Simulation summary

KAcPtO₃ [C2/m, monoclinic] by r²SCAN => calculated min. direct gap 1.47 eV, calculated Eg (with SOC) 0.82 eV
CaBi₂SnO₈ [Cmmm, orthorhombic] by r²SCAN => bulk modulus −V(∂P/∂V) 141 GPa
BaSrCrAmO6 [C2/c] by r2SCAN+U => electron effective mass mn* (density of states) 11 m₀, effective density of states in the conduction band at 300 K 9.4e+20 cm^-3, CB1–CB2 separation within the CBM spin channel 0.00 eV, hole mass 3.0 m₀, mh* (DOS) 6.8 m₀, effective DOS Nv (T = 300 K) 4.4e+20 cm^-3
Rb4Mg3Cl10 [I4/mmm] by r2SCAN+rVV10 => electron effective mass mn* (density of states) 0.45 m₀, effective density of states in the conduction band at 300 K 7.5e+18 cm^-3, energy separation to the next conduction band 0.29 eV, hole mass 3.4 m₀, mh* (DOS) 5.2 m₀, effective DOS Nv (T = 300 K) 2.9e+20 cm^-3
ordered LaPd₂In₀.₅Ga₁.₅ [P4̄m2, tetragonal] by r²SCAN => Im ε_inter at ħω = 3 eV 7.2, Im ε_inter at ħω = 5 eV 6.4
ScMgIr₂Ga₂ [P3̄m1, trigonal] by r²SCAN => ε′(633 nm) -4.1, dielectric loss factor ε″ at 633 nm wavelength 24
La2CoAl8 [P4/mmm] by r²SCAN => C11 168 GPa, C12 38.4 GPa, C13 32.2 GPa, C33 170 GPa, C44 58.0 GPa, C66 64.4 GPa
ZrPtCuIn [F4̄3m, cubic] by r²SCAN => bare conduction-electron plasma energy Ep 3.17 eV, lowest-energy plasmon 13.72 eV, interband transition threshold 0.73 eV, solar absorptance αs (opaque) 49 %, VLT (10 nm film) 30 %, absorptive part ε2 of the interband dielectric function averaged from 800 to 2500 nm 20
CsRbSnTeSe₂ [C2/m, monoclinic] by r2SCAN+rVV10 => formation energy relative to the convex hull 19 meV atom⁻¹, cohesive energy per atom 3.16 eV/atom, ρ 4.24 g/cm^3, formation energy E_f calculated with spin–orbit coupling (SOC) -0.996 eV/atom
Ba3SrP2N6 [P-3m1] by r²SCAN => dE_g/dP 41.6 meV/GPa, calculated volumetric deformation potential of the energy gap -2.74 eV, calculated dE_g^dir/d ln V -2.74 eV, bulk modulus −V(∂P/∂V) 65.8 GPa
H14SiC4N2F6 [P-1] by r2SCAN+rVV10 => C 2p electron count per atom (filled states) 3.1, carbon 2p band centre (filled states only, valence band top at zero) -2.69 eV, F 2p electron count per atom (filled states) 5.7, fluorine 2p band centre (filled states only, valence band top at zero) -1.78 eV
Fe₄AlGe [C2/m, monoclinic] by r²SCAN => aluminum electric field gradient (Vzz) 2.06 ×10²¹ V/m², asymmetry parameter of the electric field gradient at Al 0.06, magnitude of e²qQ/h at the Al site 7.29 MHz, highest pure quadrupole resonance frequency of aluminum 2.19 MHz, germanium electric field gradient (Vzz) 3.75 ×10²¹ V/m², asymmetry parameter of the electric field gradient at Ge 0.07
ordered Y₃CSe₀.₅S₁.₅ [C2/m, monoclinic] by r²SCAN => C44 91.7 GPa, C55 63.7 GPa, C66 60.7 GPa, C15 11.6 GPa, C25 -7.5 GPa, C35 -2.7 GPa
Sn(BF4)I [C2/m] by r2SCAN+rVV10 => iodine electric field gradient (Vzz) -39.4 ×10²¹ V/m², asymmetry parameter of the electric field gradient at I 0.29, magnitude of e²qQ/h at the I site 656 MHz, highest pure quadrupole resonance frequency of iodine 194 MHz
KNaCuSi₄O₁₀ [P1̄, triclinic] by r2SCAN+U => potassium electric field gradient (Vzz) 2.67 ×10²¹ V/m², asymmetry parameter of the electric field gradient at K 0.95, magnitude of e²qQ/h at the K site 3.89 MHz, highest pure quadrupole resonance frequency of potassium 2.21 MHz, sodium electric field gradient (Vzz) -1.51 ×10²¹ V/m², asymmetry parameter of the electric field gradient at Na 0.47
NbPd₁₄Au [P4/mmm, tetragonal] by r²SCAN => ε′(633 nm) -14, dielectric loss factor ε″ at 633 nm wavelength 24